First-principles data

Task: estimate the r2SCAN result for substitutional Ga on the Sn site (site 2 of 2) in MgSn4Se5 (space group C2/m) (sublattice concentration 1/12).
Answer: electronic density of states near the Fermi level (within about 0.4 eV) 0.197 states/eV per atom

Q: What does HISS give for the CdSe(100) surface (space group Pmmn) (thickness t = 6.5 Å) (remark: doubtful: it includes the strain energy of another functional's geometry)?
A: The γ_surf is 0.34 J/m2.

Q: What does optB88-vdW give for Sn substituting for Ga in Ta2GaC MAX phase (space group P63/mmc) (1 in 8) (remark: doubtful: it includes the strain energy of another functional's geometry)?
A: The energy of substitution is 1.09 eV.

Task: estimate the r2SCAN result for Cs2AgBiI4Br2 (space group I4/mmm).
Answer: ΔHf -1.24 eV per atom

Task: estimate the r2SCAN+SOC result for Zr3NbC4 (space group Cmmm).
Answer: electronic density of states near the Fermi level (within about 0.4 eV) 0.225 states/eV per atom

Task: estimate the r2SCAN result for LaFe2AsN (space group Cmcm).
Answer: calculated energy gap 0.00 eV

Q: What does HSEsol give for the TaNb2Ge2(100) surface (space group P4/mbm) (thickness t = 3.4 Å)?
A: The calculated energy gap is 0.00 eV.

Q: What does GAM give for substitutional Sb on the Te site (site 3 of 8) in HfZr2PtTe8 (space group P3m1) (sublattice concentration 1/32) (remark: doubtful: it includes the strain energy of another functional's geometry)?
A: The energy of substitution is 1.14 eV.

Q: What does PBEsol give for substitutional Ta on the Se site in AgAlSe2O8 (space group C2/m) (sublattice concentration 1/8)?
A: The energy of substitution is -6.06 eV.

Task: estimate the HSE12s result for the MnAuZn2(100) surface (space group I-4m2) (thickness t = 8.0 Å).
Answer: WF 4.19 eV

Q: What does evGW@r2SCAN give for a neutral O interstitial in YTiNO2 (space group I212121) (40-atom simulation cell)?
A: The calculated largest gap near EF is 2.435 eV and the calculated occupied-unoccupied gap is 2.435 eV.

Task: estimate the r2SCAN result for a neutral vacant F site in BaSiF6 (space group Fm-3m) (32-atom simulation cell).
Answer: mean outward relaxation of the nearest neighbours around the defect -0.066 Å and max. displacement of host atoms 0.080 Å

Task: estimate the r2SCAN+SOC result for the (110) surface of Ta4NbW (space group P4/mmm) (6.9 Å film).
Answer: γ_surf 2.67 J/m2

Task: estimate the HSE06 result for Ga substituting for Hg in Ag2HgGeSe2Te2 (space group C2) (1 in 4) (remark: doubtful: it includes the strain energy of another functional's geometry).
Answer: energy of substitution -0.03 eV

Q: What does r2SCAN give for KSn2Se4 (space group Cm)?
A: The cell volume per atom is 33.6 Å^3/atom.

Task: estimate the PET-OMat-S (machine-learned potential) result for substitutional Ag on the Pt site in Hf2MoPt (space group Fm-3m) (sublattice concentration 1/8).
Answer: energy of substitution 2.46 eV

Task: estimate the LDA result for substitutional Al on the B site in AlB2-type NbB2 (x_Al = 12.5%).
Answer: electronic density of states near the Fermi level (within about 0.4 eV) 0.329 states/eV per atom

Task: estimate the HSEsol result for the (110) surface of Pb4SnTe5 (space group I4/mmm) (9.6 Å film).
Answer: IP 4.72 eV

Task: estimate the r2SCAN result for the Sc3Rh2In3(10-10) surface (space group P-62m) (thickness t = 12.8 Å).
Answer: γ_surf 1.56 J/m2

Q: What does r2SCAN give for substitutional N on the O site (4-fold site) in RbFeS2O8 (space group P-3) (sublattice concentration 1/24) (remark: not the ground state)?
A: The M_tot per cell is 16 Bohr magnetons and the maximum local spin moment is 4.100 Bohr magnetons.

Task: estimate the MACE-MPA-0 (machine-learned potential) result for a neutral vacant Al site (next to 2 Al) in Ca5Al4 (space group C2/m) (Al-rich limit, 36-atom supercell).
Answer: defect formation enthalpy ΔHf 0.89 eV

Task: estimate the r2SCAN+rVV10 result for the (110) surface of Ti4CoAg (space group P4/mmm) (8.3 Å film) (remark: doubtful: it includes the strain energy of another functional's geometry).
Answer: γ_surf 2.20 J/m2

Q: What does vdW-DF-C09 give for neutral interstitial H in VMo2NbS8 (space group Cm) (24-atom simulation cell, with respect to the elemental phases) (remark: doubtful: it includes the strain energy of another functional's geometry)?
A: The defect formation enthalpy ΔHf is -0.41 eV.

Task: estimate the r2SCAN result for neutral antisite Ge on the Cu sublattice (5-fold site) in La2PdCu3Ge4 (space group P-4m2) (30-atom simulation cell).
Answer: mean outward relaxation of the nearest neighbours around the defect 0.117 Å and max. displacement of host atoms 0.202 Å